First-principles data

Q: What does PET-OMAD-S (machine-learned potential) give for CaNb2IrPt [#42]?
A: The bulk modulus is 144 GPa.

Q: What does r²SCAN give for FePt2Zn [#123]?
A: The bulk modulus is 205 GPa.

Q: What does PET-OMat-S (machine-learned potential) give for Ca2Mg3Ag [#194]?
A: The bulk modulus is 34 GPa.

Task: estimate the PBEsol result for Nb6Mn5Ru [#71].
Answer: bulk modulus 243 GPa